Calculated properties

(100)-oriented orthorhombic Hf₀.₅Zr₀.₅O₂ on amorphous SiO₂, added Al atom (bonded to 5 O at 1.81 to 1.88 Å; 2.0 Å into the orthorhombic Hf0.5Zr0.5O2 from the interface) at an O vacancy with 2 Al in place of Zr and Hf beside it (charge -2; 0.8 Å into the orthorhombic Hf0.5Zr0.5O2 from the interface) in a stack by r2SCAN ΔSCF on HSE06 geometries (remark: atoms' shifts narrowly missed their lab check; one small model of the interface; the alloy is an ordered stand-in; includes a wider rearrangement of the stack; atoms move off their sites) -> core-level Al 2p binding energy (from the valence band maximum of orthorhombic Hf0.5Zr0.5O2, calibrated to one measured line) 72.08 eV
amorphous Al2O3 on amorphous In3GaZn2O8, added Al atom (bonded to 6 O at 1.84 to 2.23 Å; 6.5 Å into the amorphous In3GaZn2O8 from the interface) at Al on In's site with added H (charge +1; 6.9 Å into the amorphous In3GaZn2O8 from the interface) in a stack by PBEsol ΔSCF on HSE06 geometries (remark: atoms' shifts narrowly missed their lab check; one small model of the interface; includes this model's interface dipole) -> Al 2p BE vs. amorphous In₃GaZn₂O₈ VBM (calibrated to one measured line) 72.99 eV